First-principles data

Sr2HfZrN4 (C2/m) by DFT (LDA) (remark: doubtful: the gap is so narrow that the bands may be crossed or inverted) -> calculated bandgap energy 0.1 eV